When a thin film exposing the (100) face of SrInAlTe4 (thickness t ≈ 12 Å (ordered-cell indices), Se substitution at the outermost Te sites) is calculated with v2-sregTM, the electron affinity (EA) is 4.1 eV.

We ran hybrid DFT (HSE06) on Au substituting for Ir (site 1 of 3) in Y2Ir4NiGa3 (space group C222) (1 in 12) and found that its mean density of states in a window of roughly ±0.4 eV centred on EF is 0.362 states/eV per atom.

When neutral V_Tl (site 1 of 2) in NaTl3Br4 (space group Cmmm) (periodic cell with 32 atoms) is calculated with hybrid DFT (HSE06) (remark: doubtful: the k-mesh, or the interpolation on it, may be too coarse), the computed largest spacing between adjacent energy levels near the Fermi level is 2.788 eV.

When neutral V_Ag in Ba4Ag2Ga (space group R-3m) (periodic cell with 28 atoms) is calculated with r2SCAN+SOC, the mean density of states in a window of roughly ±0.4 eV centred on EF is 0.783 states/eV per atom.

We ran r2SCAN+D3(BJ)-ATM on As_Cu in chalcopyrite CuGaTe2 (1-in-8 replacement) and found that its ΔE_sub is 2.2 eV.

We ran PET-OMat-S (machine-learned potential) on a (100)-oriented MgAg2Cu surface (space group I-4m2) (7.9 Å thin film) and found that its surface energy σ is 0.9 J m-2.

When Fe12AlGa3 (space group Imm2) is calculated with PET-OMat-S (machine-learned potential), the E_form is -0.1 eV atom⁻¹.

We ran hybrid DFT (HSE06) on F_O in BaTlO6I (space group P312) (1-in-18 replacement) (remark: doubtful: a label or description may not fit the structure that was computed) and found that its mean separation between the doped site and its nearest neighbour (NN) is 2.246 Å.